Computed values

Calculations on the band of the S-H stretch of weakly hydrogen-bonded SH bonded to Ge (2 modes per cell) at the reacting site before the step S-H* + MoO2Cl2 → S-MoO2Cl* + HCl on Ge(100)-(2×1) surface made up of H–Ge–Ge–SH dimers with all SH groups on one side of the row (supercell cross-section 1.3 nm²) with DFT-PBEsol yield a harmonic wavenumber (intensity-weighted mean) of 2480 cm-1.
Calculations on the band of the rock of CH3 bonded to Si (the highest in wavenumber of 3 such; 3 modes per cell) at the reacting site before the step O-SiMe3* + AlMe3 → O-AlMe2* + SiMe4 (earlier: SiMe3(NMe2) binds at O-H and loses NMe2 as HNMe2) on α-cristobalite SiO2(101) with a single-silanol density of 4.9 nm⁻² (supercell cross-section 1.6 nm²) with rev-vdW-DF2 (remark: such values missed their lab check in r2SCAN+rVV10) yield a harmonic wavenumber (intensity-weighted mean) of 839 cm-1.
Calculations on the band of the symmetric C-H stretch of CH3 bonded to Ge (one mode per cell) at the reacting site before the step CH3* + H* → CH4(g) (at two bonded surface atoms (Ge-CH3 and Ge-H)) on H-terminated Si(110) (apart from the reaction site) (supercell cross-section 1.3 nm²) with r²SCAN+rVV10 yield a harmonic wavenumber of 3035 cm-1, an anharmonic wavenumber (Morse estimate) of 2908 cm-1 and a harmonic wavenumber with D in place of H of 2175 cm-1.
Calculations on the band of the bend of OH bonded to two Hf (the 3rd highest in wavenumber of 3 such; 2 modes per cell) at the reacting site after the step N-H* + HfCl4 → N-HfCl3* + HCl on m-HfO2(001), aminated, with bridging NH2 and bridging OH densities of 3.8 and 3.8 per nm² respectively (supercell cross-section 1.1 nm²) with r²SCAN+rVV10 (remark: such values missed their lab check in r2SCAN+rVV10; the product may have lower forms) yield a harmonic wavenumber (intensity-weighted mean) of 875 cm-1 and a harmonic wavenumber with D in place of H of 641 cm-1.
Calculations on the band of the antisymmetric Si-C stretch of CH3 bonded to Si (mixed with the antisymmetric Si-N stretch of N bonded to three Si; the higher in wavenumber of 2 such; one mode per cell) at the reacting site after the step N-H* + SiMe3(NMe2) → N-SiMe3* + HNMe2 on a-Si3N4 with NH2 and NH surface densities of 4.3 and 4.3 nm⁻² (supercell cross-section 1.2 nm²) with DFT-PBEsol (remark: such values missed their lab check in r2SCAN+rVV10; one small patch, and a learned potential made the glass; the product may have lower forms; less sure, as it couples to atoms that were held) yield a harmonic wavenumber of 706 cm-1.
Calculations on the band of the C-H stretch of CH3 bonded to N (the higher in wavenumber of 2 such; 2 modes per cell) at the reacting site after the step SiMe2(NMe2)2 → SiMe2(NMe2)* + NMe2* on pristine α-Al2O3(0001) (supercell cross-section 1.4 nm²) with DFT-PBEsol (remark: such values missed their lab check in r2SCAN+rVV10; other bonds also changed, which the equation doesn't show; the product may have lower forms) yield a harmonic wavenumber (intensity-weighted mean) of 2994 cm-1.
With r²SCAN+rVV10, we obtain for the band of the in-plane vibration of H bonded to three Mo (mixed with the up-and-down vibration of H bonded to three Mo; the higher in wavenumber of 2 such; one mode per cell) at the reacting site before the step OMe* + H* → MeOH (earlier: MeOH dissociates at a bond to H) on bare Mo(110) (1.1 nm² cell) (remark: such values missed their lab check in r2SCAN+rVV10) a harmonic wavenumber of 843 cm-1 and a harmonic wavenumber with D in place of H of 598 cm-1.
With DFT-r2SCAN, we obtain for Sn on Ga's site next to interstitial F in wurtzite GaN [P63mc] (charge 0, Cs symmetry, local vibrational mode: the 4th highest of 6, mainly a stretch of Sn-F, in a phonon gap) (remark: its lab check passed, but had no case like this) a harmonic wavenumber of 466 cm-1.